Calculated properties

| Formula | Symmetry | Theory | Strongest Raman line [cm-1] | Strongest Raman line percent of area | Strongest Raman line efficiency [×10⁻⁹ per cm per sr] | Total Raman efficiency [×10⁻⁹ per cm per sr] | Mean electronic permittivity |
|---|---|---|---|---|---|---|---|
| LaYO3 | C2 | r²SCAN | 324 | 14 | 54 | 390 | 3.90 |
| Hf2N2Se | P63/mmc | r²SCAN | 593 | 34 | 1100 | 3200 | 8.58 |